Q: What does r2SCAN give for Pa2BaO6 [P-31m]?
A: The cell volume per atom is 19 Å^3/atom.

Q: What does derived from HSE06, and from the study of self-trapping (r2SCAN, with the carrier's self-interaction removed), with any spin-orbit correction give for BiSc3B4O12 [R3]?
A: The calculated self-trapped electron level above the VBM (any SOC correction included in the gap) is 1.70 eV.

Q: What does r2SCAN give for Al4CoSr [Pmma]?
A: The bulk modulus is 63 GPa.

Task: estimate the r2SCAN result for ZrHf16Mg15N32 [P-4m2].
Answer: modulus of elasticity in shear 162 GPa and E 387 GPa

Task: estimate the r2SCAN+U result for Fe2NiSi2O8 [P21/c].
Answer: magnetization M 0.0 Bohr magnetons per atom

Task: estimate the r2SCAN result for the (10-10) surface of Hf2TiW3 [P63/mmc].
Answer: surface energy γ 2.8 J/m^2

Q: What does HSE06 give for In3AuAg2O6 [C2/m]?
A: The calculated energy band gap is 1.4 eV.

Task: estimate the r2SCAN result for IrPb2O4 [Pbam].
Answer: cell volume per atom 17 Å^3/atom

Task: estimate the r2SCAN+rVV10 result for SnSeS [Pnma].
Answer: modulus of elasticity in shear 25 GPa and E 64 GPa

Task: estimate the PBEsol result for Tl2Nb5Te2 [P4/mmm].
Answer: cell volume per atom 22 Å^3/atom

Task: estimate the HSE06 result for WYB4 [Pbam].
Answer: calculated direct band gap 0.55 eV and calculated band gap with SOC 0.43 eV

Task: estimate the r2SCAN result for TiNaRbGeO5 [Aem2].
Answer: E_ST (electron) 1.07 eV, electron polaron level below the CBM 2.25 eV and energy gain from electron self-localization on a metal or metalloid atom 1.07 eV